First-principles data

## Mg2PtZn (P4/mmm, no. 123)
TM results
formation energy: -0.4 eV per atom

## Mg4Rh4PbSi3 (I4mm, no. 107)
r2SCAN results
formation energy: -0.5 eV per atom

## RbOsF6 (R-3m, no. 166)
PBEsol results
formation energy: -2.2 eV per atom

## Au2GeSSe2 (Cmc21)
r2SCAN results
formation energy: -0.2 eV per atom

## KNaCdSnS4 (I-4)
PET-OMAD-S (machine-learned potential) results
formation energy: -0.8 eV per atom

## HfNbWC2 (R3m, no. 160)
HSE06 results
formation energy: -0.6 eV per atom

## ZnBi2Te (R3m, no. 160)
vdW-DF2 results
formation energy: -0.2 eV per atom

## GaAlNP (R3m, no. 160)
r2SCAN+SOC results
formation energy: -0.5 eV per atom